tetragonal Hf₂RhAu₃ in P4mm by PBEsol → volume per atom 17.4 Å³ per atom
(100)-oriented tetragonal BaAu₂AgGa surface in I4̄m2, t_film = 6.7 Å by HSE06 (remark: doubtful: it includes the strain energy of another functional's geometry) → surface energy σ 0.65 J/m2
Fe5B2Si in Fmmm, Pb substituting for Fe (4-fold site), 1 in 20 by HSE06 (remark: doubtful) → energy of substitution 6.05 eV
orthorhombic MgHg₂Se₃ in Imm2 by BEEF-vdW (remark: doubtful: it includes the strain energy of another functional's geometry) → formation energy -0.45 eV/atom
InAl3Sb4 in R3m by LDA → theoretical band gap 0.72 eV
Co4PdNi in Amm2, (010) surface, 5.1 Å film by PBEsol → magnetic moment per atom 1.38 μB per atom
orthorhombic V₂Cr₂GaSe₈ in Imm2 by r²SCAN → magnetic moment per atom 0.69 μB per atom
monoclinic AgTeO₃ in P2₁/m, Br-for-Te substitution (Br_{Te}) (6-fold site), 1 of 8 replaced by HSE06 (remark: doubtful) → theoretical width of the largest electronic gap close to EF 1.499 eV
α-NaAlH₄, neutral H vacancy (V_{H}), 60-atom supercell by r²SCAN → mean radial shift ⟨Δr⟩ of the defect's first neighbours (negative if inward) -0.052 Å, maximum displacement of a host atom from its unrelaxed position 0.086 Å
trigonal Bi₆Cu₂SiGeSe₁₄ in P3 by HSE12 → theoretical band gap 2.12 eV
orthorhombic BaSi₂ in Pnma, Br-for-Si substitution (Br_{Si}) (site 1 of 3), 1 of 16 replaced by PBEsol → lattice parameter a 8.702 Å, b 6.670 Å, cell length c 11.56 Å, mean distance between the dopant and its 3 nearest neighbours 3.174 Å, volume change per atom 0.808 %
Pb4Sn4Se2Te3S3 in C2/m by CAM-B3LYP (remark: doubtful: the cell and its end members may not have kept one structure) → alloy formation enthalpy from the Cmmm parent compounds Pb₂Sn₂SeTe₃ and Pb₂Sn₂SeS₃ 21.71 meV atom⁻¹
(100)-oriented orthorhombic Zr₂PtSi₂Ge surface in Pmn2₁, t_film = 4.0 Å by PBEsol → surface energy σ 1.68 J/m2
(001)-oriented monoclinic Mg₄Co surface in C2/c, t_film = 15.6 Å by r²SCAN → N(E) within ~0.2 eV of EF 0.454 states/eV per atom, degree of spin polarisation around EF -19.06 %, largest single-site spin moment (m_max) 1.395 μ_B
WRu₂Si, thin film exposing the (110) face, ca. 8 Å thick, in the ordered crystal's own setting, outermost Ru sites occupied by Ni by optPBE-vdW → work function φ 4.59 eV
orthorhombic MnAl₂Ge in Cmcm by PET-OMat-S (machine-learned potential) → formation energy -0.16 eV/atom
(001)-oriented tetragonal CaLaSe₂ surface in I4₁/amd, t_film = 14.8 Å by r²SCAN → average nearest-neighbor distance 2.943 Å, height difference between the highest and lowest nuclei in the film 12.35 Å, minimum distance between any two atoms 2.831 Å
tetragonal TaW₈ in I4/mmm by TM → N(E) within ~0.4 eV of EF 0.380 states/eV per atom
cubic Nb₂F₅ in Im3̄m, neutral Nb interstitial (Nbᵢ), in the niobium-rich limit, using a cell of 42 atoms by r²SCAN → formation energy E_f 2.29 eV
orthorhombic In₂Al₂PSbAs₂ in Cmm2 by MACE-MPA-0 (machine-learned potential) → Voigt–Reuss–Hill shear modulus 26.80 GPa, Hill-averaged Young's modulus 70.19 GPa, frequency of the highest optical mode at Γ in the computed cell 364.6 cm-1, alloy formation enthalpy from the Cmm2 parent compounds In₂Al₂PAs₃ and In₂Al₂PSb₃ 15.06 meV atom⁻¹, ν (Hill average) 0.309, empirically estimated Vickers hardness 4.047 GPa
trigonal Sc₃HfC₂Sb₂ in P3m1, Ti-for-Sc substitution (Ti_{Sc}) (site 2 of 3), 1 of 12 replaced by r²SCAN+SOC → N(E) within ~0.4 eV of EF 0.450 states/eV per atom
monoclinic AlNbO₄ in P2/c, neutral Al vacancy (V_{Al}), 48-atom supercell, referenced to the pure elements by MACE-MPA-0 (machine-learned potential) → formation energy E_f 11.45 eV
orthorhombic AlB₂P₃ in Pmm2, Ge-for-Al substitution (Ge_{Al}), 1 of 8 replaced by PBEsol → theoretical highest occupied to lowest unoccupied eigenvalue gap 0.000 eV
monoclinic HgZn₂SSe₂ in Cm by LDA (remark: doubtful: the gap is so narrow that the bands may be inverted) → electron effective mass 0.04 m0
orthorhombic CuIrGeS₄ in Imma, Si-for-Ge substitution (Si_{Ge}), 1 of 4 replaced by LDA (remark: doubtful: it includes the strain energy of another functional's geometry) → energy of substitution -0.91 eV
rhombohedral AgNiTe₂ in R3̄m by r²SCAN → N(E) within ~0.4 eV of EF 0.534 states/eV per atom
L12 TiPt₃, Gd-for-Ti substitution (Gd_{Ti}), 1 of 8 replaced by PBEsol → N(E) within ~0.4 eV of EF 0.532 states/eV per atom, degree of spin polarisation around EF 0.14 %, net spin magnetic moment per cell 7.011 μ_B, largest single-site spin moment (m_max) 6.906 μ_B
(100)-oriented orthorhombic Ca₂CdAsSb surface in Cmc2₁, t_film = 6.6 Å by HSE06 → theoretical band gap 0.76 eV
Sr6NiPt in P312 by SevenNet-l3i5 (machine-learned potential) → volume per atom 43.1 Å³ per atom
rhombohedral BaRhPd₂Ga₄ in R3̄m, neutral Ga vacancy (V_{Ga}) (13-fold site), 32-atom supercell by r²SCAN+SOC → N(E) within ~0.4 eV of EF 0.424 states/eV per atom
β-H₂CoO₂, 2D sheet, number of layers: 1 by rev-vdW-DF2 → cleavage energy 0.54 J/m2
trigonal Sc₃Cu₄Sn₂ in P31m, Fe-for-Cu substitution (Fe_{Cu}) (9-fold site), 1 of 12 replaced by r²SCAN → N(E) within ~0.4 eV of EF 0.574 states/eV per atom, degree of spin polarisation around EF -5.13 %, net spin magnetic moment per cell 2.822 μ_B, largest single-site spin moment (m_max) 2.914 μ_B